First-principles data

[BLYP] B19 WIr: formation energy per atom = -0.31 eV/atom
[MACE-MPA-0 (machine-learned potential)] HfSn2GeO8 [No. 65]: formation energy per atom = -2.24 eV/atom
[r2SCAN] Ga2Al3O8 [C2/m]: formation energy per atom = -2.66 eV/atom
[GAM] Sr2CuZn2Sb3 [No. 194]: formation energy per atom = -0.26 eV/atom
[optB88-vdW] B1 germanium carbide (remark: doubtful: it includes the strain energy of another functional's geometry): formation energy per atom = 1.22 eV/atom
[r2SCAN+SOC] Sc2Ti2BiSb [No. 65] (remark: doubtful: it includes the strain energy of another functional's geometry): formation energy per atom = -0.63 eV/atom
[SOGGA] RbKNaAgF6 [No. 216]: formation energy per atom = -2.07 eV/atom
[MACE-MPA-0 (machine-learned potential)] Ba2HfBiO6 [No. 2] (remark: doubtful): formation energy per atom = -2.72 eV/atom